Crystal	Symmetry	Case	Theory	Remark	Result
adatom of H on the S face on free-standing monolayer MoSSe (Janus 2H)	-	-	dielectric-dependent range-separated hybrid r2SCAN	-	thermodynamically stable charge state with the Fermi level at mid-gap 1 e; most positive stable charge state 1 e; lowest stable charge state -1 e
S-substituted Mo(110) (one host atom replaced in the top layer)	-	S relaxes off the site	rev-vdW-DF2	this method missed its lab check on pure metals	formation energy of substitutional S on the Mo site relative to H2S(g) − H2(g) and Mo(s) -1.76 eV; seg. energy (ref. like site at depth 4.4 Å, negative favors this site) -2.68 eV
gaseous Ni(CO)3(N2)	-	-	PBE0-D3(BJ)	-	dipole moment μ 0.96 D; ε_HOMO -7.37 eV; calculated HOMO–LUMO gap 5.96 eV; E_ZPVE 83.4 kJ/mol; molar entropy under standard conditions of pressure, 298 K 413 J/(mol K); strongest IR band position (harmonic) 2135 cm^-1
breakdown of CCHC already adsorbed on cobalt (0001) into CHC* and adsorbed C	-	-	r2SCAN+rVV10//rev-vdW-DF2	not checked against measurements	ΔE of reaction with adsorbates at infinite separation 0.18 eV
NbRuB	Pmma	r2SCAN structure, axes b < c < a	r2SCAN + spin-orbit coupling	-	Sharvin conductance per unit area through the (001) plane 0.278 ×10¹⁵ S/m²; Sharvin conductance per unit area through the (100) plane 0.342 ×10¹⁵ S/m²; Sharvin conductance per unit area through the (010) plane 0.737 ×10¹⁵ S/m²; Sharvin conductance per unit area through the (110) plane 0.719 ×10¹⁵ S/m²; Sharvin conductance per unit area through the (101) plane 0.313 ×10¹⁵ S/m²; Sharvin conductance per unit area through the (011) plane 0.675 ×10¹⁵ S/m²
CH2F2 adsorbed on Cl-terminated Si(100)-(2×1) with one Cl per dimer atom	-	coverage 0.85 per nm², intact	RPBE-D3//r2SCAN+rVV10	not checked against measurements	adsorption energy, negative when adsorption is favourable -0.14 eV
gaseous carbonyl fluoride (COF2)	-	O atom (bonded to C), isolated molecule	r2SCAN on r2SCAN+rVV10 geometries	-	initial-state Bader charge of O (no core hole) -1.14 e; net Bader charge of the core-ionized oxygen atom, core-hole charge included -0.59 e
gaseous YO	-	name: yttrium monoxide	ωB97X-D3(BJ)	-	distance between the yttrium and oxygen atoms 1.787 angstrom
free pair of neutral nitrogen and rubidium atoms	-	lowest electronic state found, relative to the separate atoms	scalar-relativistic MP2	not checked against measurements	pair potential V(r) at r = 0.45 Å 764.2 eV; pair potential V(r) at r = 0.5 Å 568.1 eV; pair potential V(r) at r = 0.6 Å 333.3 eV; pair potential V(r) at r = 0.7 Å 202.5 eV; pair potential V(r) at r = 0.8 Å 122.1 eV; pair potential V(r) at r = 0.9 Å 72.74 eV
SrTiO3 (perovskite, 4 f.u. cell, 1 La in place of Sr, 1 Al in place of Ti)	-	lowest arrangement found, (110) film clamped to the lattice of SrRuO3, space group P1	r2SCAN+rVV10	not checked against measurements; for one orientation of the dopants; its symmetry isn't settled	mean strontium–ligand distance 2.725 angstrom; minimum bond length around Sr 2.605 angstrom; effective coordination number of Sr 11.3; maximum displacement of strontium atoms from their ideal sites 0.08 angstrom; mean lanthanum–ligand distance 2.679 angstrom; minimum bond length around La 2.571 angstrom
Ru(0001) fully covered with fcc-site H	-	C atom (in C9H24NO3Si, which has no bond to the surface; bonded to 2 H, N and C) of reacted (3-aminopropyl)triethoxysilane (turned into C9H24NO3Si (with H from the slab, with no bond to the surface)), coverage 0.63 per nm²	r2SCAN on r2SCAN+rVV10 geometries	other products may be lower; the hole is probably overscreened in this small cell	net Bader charge of the core-ionized carbon atom, core-hole charge included -0.77 e; ΔN_Bader of the adsorbate (core-hole state minus ground state, overestimates charge transfer) 0.35
amorphous SiO2 after drying, with 1.4 free OH/nm² and exposed, strained Si centers	-	C atom (bonded to H, N and C; one of 2 alike) of intact adsorbed pyridine, coverage 0.69 per nm²	r2SCAN ΔSCF on r2SCAN+rVV10 geometries	not checked against measurements; one small patch, and a learned potential made the glass; the surface is metastable, as it has a lower form	initial-state part of the C 1s shift (relative to C bonded to H, N and C in gaseous pyridine) 2.25 eV
β-ZrF4(100) slab	-	reaction Zr* + 4 F* + SiH4(g) → Zr vacancy + ZrHF3(g) + SiH3F(g) at a top Zr atom (originally bonded to 6 F), 1.54 nm² cell	HSE06-D3(BJ)//r2SCAN+rVV10	r2SCAN+rVV10 missed its lab check on which materials etch	overall reaction energy per atom removed 4.16 eV
melt-quenched amorphous InGaZnO4 (quench rate 270 K/ps)	-	Ga atom (bonded to 5 O; to 4 O without the defect; 2.95 Å from the defect) at interstitial H (charge -1; as a hydroxyl; nearest metals Zn at 2.6 Å, In at 2.7 Å, In at 2.7 Å, In at 2.7 Å and In at 2.9 Å)	HSE06 on r2SCAN geometries	such values missed their lab check; a learned potential made the glass; it may ionize in a larger cell; metals trap two of the electrons, and in HSE06 such forms are almost never as stable as charge +1; the sign means little, as η is near 1	nuclear quadrupole coupling constant C_Q of ⁷¹Ga -16.5 MHz
bare Cu2O(111)	-	ordered monolayer of the thiol C4H10S (R-SH → RS* + H*, R = butyl, H* on a surface anion), 4.84 molecules per nm², 3 per cell	rev-vdW-DF2	a non-stoichiometric surface may be more stable; the molecules pull a cation off the surface, and may etch it	count of tail torsion angles in the gauche state 0 per cell; ⟨N_bonds⟩ (molecule–surface) 2 per molecule; average length of the bonds between the molecule's sulfur and surface copper 2.17 angstrom
oxygen vacancy (V_O) close to the interface between amorphous HfO2 and amorphous InGa3Zn2O8	-	1.4 Å into the amorphous InGa3Zn2O8 from interface 1	HISS	one site in one model; the glass itself may hold the carrier; includes a wider rearrangement of the stack; a lower structure may be missing; the same calculation in HSE06 missed its lab check	+2/0 CTL referenced to the VBM of amorphous InGa3Zn2O8 3.67 eV
Ni(100) (FM state) with Al on one Ni site 5.2 Å deep	-	-	BEEF-vdW on rescaled rev-vdW-DF2 geometries	the same calculation in rev-vdW-DF2 missed its lab check on pure metals	ΔE for host + Al(s) → host with Al replacing one Ni + Ni(s, ferromagnetic) -1.57 eV
gas-phase dissociative ionization e⁻ + HfCl4(NMe3) → HfCl3(NMe3) + Cl⁺ + 2 e⁻	-	-	r2SCAN-D4//ωB97X-D3(BJ)	not checked against measurements	thermochemical reaction threshold ΔE(0 K) 18.13 eV
reaction Al(CH3CH(CH2)CH3)3(g) → 1/4 Al4C3(s) + 9/2 C(s) + 27/4 CH4(g)	-	-	rev-vdW-DF2	this method missed its lab check, putting depositions too far uphill	ΔE_elec of reaction -2.94 eV; ΔG_rxn (200 °C, each gas at 1 bar) -6.81 eV; ΔG_rxn (300 °C, each gas at 1 bar) -7.52 eV; ΔG_rxn (400 °C, each gas at 1 bar) -8.21 eV
a-Si3N4 slab terminated by NH2 (4.3 nm⁻²) and NH (4.3 nm⁻²)	-	methoxytrimethylsilane adsorbed, 1.16 nm² cell	ωB97M-V//r2SCAN+rVV10	not checked against measurements; one patch of a glass that a learned potential made; the slab has a lower form	adsorption energy for molecular (undissociated) adsorption, negative if favorable -0.80 eV
the reaction (Cp)* → cyclo[CCHCHCHCH]* + H* on Ir(111)	-	-	r2SCAN+rVV10//rev-vdW-DF2	not checked against measurements	ΔE of reaction with adsorbates at infinite separation 0.56 eV
In-doped wurtzite AlN (8.33% of cations replaced), dopants in full columns along [0001]	-	stress-free, Al44In4N48 cell, lowest unconstrained path found for polarization reversal in 48 formula units	r2SCAN+rVV10	not checked against measurements	switching barrier Eb 92.9 meV per formula unit
PbZrO3	Pbam	Ca on Pb's site, on the 4h site with 8 O neighbours at a mean 2.73 Å, with the pure elements as reservoirs	DFT-HSE06	not checked against measurements	formation energy for EF in the middle of the band gap -4.13 eV; equilibrium charge state for a mid-gap Fermi level 0.00 e; E_form at the VBM (q = +2) -5.00 eV; E_form at the VBM (q = 0) -4.13 eV; E_form at the VBM (q = -2) 3.40 eV
gaseous Zn(NHMe)	-	name: (methylamido)zinc	CCSD(T)//ωB97X-D3(BJ)	not checked against measurements	IE_v 7.85 eV; EA_v 1.16 eV; EA_ad 1.30 eV; vertical electron detachment energy of the anion 1.48 eV
pristine Cu(111) surface	-	reaction SiH2Cl2 → SiH2Cl* + Cl* (dissociative adsorption), 0.88 nm² cell	r2SCAN+rVV10	-	net charge of the reacting Cu atom from Bader analysis of the transition state 0.16 e; net charge of the reacting Si atom from Bader analysis of the transition state 2.02 e; net charge of the reacting Cl atom from Bader analysis of the transition state -0.59 e
rhodium monosilicide	P2_13	isolated [111] nanowire with a diameter of 0.64 nm, made, 20 atoms per repeat, as Rh10Si10, 300 K, current along the wire	DFT-r2SCAN	not checked against measurements	ballistic electrical conductance for a chemical potential shift of -0.2 eV 2.40 G₀; ballistic electrical conductance for a chemical potential shift of -0.1 eV 1.37 G₀; ballistic electrical conductance for a chemical potential shift of +0.1 eV 1.17 G₀; ballistic electrical conductance for a chemical potential shift of +0.2 eV 0.525 G₀
Al(N(CH3)2)2* + TiI4* → Al(N(CH3)2)2I* + TiI3* on the Al-terminated γ-TiAl(110) surface	-	-	r2SCAN+rVV10//rev-vdW-DF2	the same calculation in rev-vdW-DF2 missed its lab check; the energy of spin polarization is rev-vdW-DF2's; an adsorbed state has a lower form, perhaps behind a barrier; the program warned about an electronic state; close to its periodic image, so may depend on the cell's size; a lower minimum lies just before the saddle; the slab's lower magnetic state isn't used; the top lies below the separated reactants or products	ETS − EIS, with the reactants adsorbed separately as the initial state -1.47 eV
monoclinic HfO2	P21/c	N on O's site, on the O site with 3 Hf neighbours at a mean 2.08 Å, net spin 1 μB at charge +2 and 0 μB at charge +1, in a metastable form at charge +1	DFT-r2SCAN	it has rearranged away from the named sites; one charge is never the lowest (negative U); such barriers missed their lab check, and real ones can be far lower	classical barrier to electron trapping by the defect in charge state +2, from configuration-coordinate curves 1.91 eV
8-formula-unit anatase TiO2 cell containing 2 Ga_Ti and 2 Cl_O	-	lowest arrangement found, stress-free, space group P21	r2SCAN+rVV10	not checked against measurements; the anatase cell is probably only metastable	shortest crystallographic axis length 3.810 angstrom; second-longest lattice constant 3.810 angstrom; largest lattice constant 10.504 angstrom; V/f.u. 37.99 Å3; maximum deviation of the atoms from their ideal crystallographic positions 0.72 angstrom
iron atom replacing sulfur in a free-standing 2H-WS2 monolayer	-	-	r2SCAN+rVV10	such values missed their lab check	(0/1+) CTL above the VBM 0.63 eV; (0/1+) CTL below the CBM 1.34 eV; ε(+1/0) vs. vacuum -5.32 eV; (1−/0) CTL above the VBM 1.93 eV; (1−/0) CTL below the CBM 0.04 eV; ε(0/-1) vs. vacuum -4.02 eV
shorted FeCAP made of (001)-oriented Pca21 HfO2 and (111)-oriented, niobium-terminated NbN electrodes	-	8 cation planes thick, rock-salt NbN strained to fit the film, abrupt single-domain model, polarization counted from cubic fluorite	HSE06 band edges on the r2SCAN+rVV10 line-up	this method missed its lab check	Schottky barrier for electrons ΦBn (P away from the contact) 1.82 eV; electron injection barrier at the electrode to which the polarization points 2.46 eV; φBp at the interface where P points from the electrode into the film 4.36 eV; p-type SBH (polarization into the interface) 3.72 eV
In-Ga-Zn oxide (amorphous, 1:1:4 metal atomic ratio)	-	Zn atom (bonded to 4 O; 2.36 Å from the defect) at interstitial H (charge -1; as a hydroxyl; nearest metals Zn at 2.4 Å, Zn at 2.4 Å, Ga at 3.1 Å, In at 3.4 Å and Ga at 3.4 Å)	DFT-r2SCAN	such values missed their lab check; a learned potential made the glass; metals trap two of the electrons, and in HSE06 such forms are almost never as stable as charge +1	⁶⁷Zn quadrupolar coupling constant C_Q 24.8 MHz; asymmetry parameter η of the electric field gradient tensor 0.47